Computed values

[r²SCAN] interstitial H near the interface of amorphous HfO2 on amorphous SiO2, 1.8 Å into the amorphous HfO2 from interface 1, bonded to 1 O at charge +1, bonded to 2 Hf at charge -1 (remark: one site in one model; a metastable level in HSE06; the H stays a proton, with its electrons on the stack's own atoms; not converged with the cell's size; the same calculation in HSE06 missed its lab check): E(0/-1) − EV, with EV of amorphous HfO2 = 2.12 eV